VNi5Ge3 [P63/mcm] by r2SCAN -> magnetic moment per atom 0.00 Bohr magnetons per atom
SnZn3Ni4 [C2/m, monoclinic] by r2SCAN -> magnetic moment per atom 0.00 Bohr magnetons per atom
IrGa [P213] by r2SCAN -> magnetic moment per atom 0.00 Bohr magnetons per atom
B2 CaO by r2SCAN0 -> magnetic moment per atom 0.00 Bohr magnetons per atom
delafossite GaCuO2 [R-3m, rhombohedral] by HSE06 -> magnetic moment per atom 0.00 Bohr magnetons per atom
TlPt6Mg5 [P4/mmm, tetragonal] by PBEsol -> magnetic moment per atom 0.00 Bohr magnetons per atom
Hg2Sb2O7 [Fd-3m] by r2SCAN -> magnetic moment per atom 0.00 Bohr magnetons per atom
NbTa12Y3O36 [P1, triclinic] by r2SCANh (remark: the magnetic order is undecided) -> magnetic moment per atom 0.04 Bohr magnetons per atom
In2SiB6O12 [R-3] by r2SCAN -> magnetic moment per atom 0.00 Bohr magnetons per atom
antifluorite Rb2Te [Fm-3m] by r2SCAN+rVV10 -> magnetic moment per atom 0.00 Bohr magnetons per atom
Bi2Ge3Se6 [C2/m] by r2SCAN+D4 -> magnetic moment per atom 0.00 Bohr magnetons per atom
K9Cs3B24O40Br4 [Cm, monoclinic] by r2SCAN -> magnetic moment per atom 0.00 Bohr magnetons per atom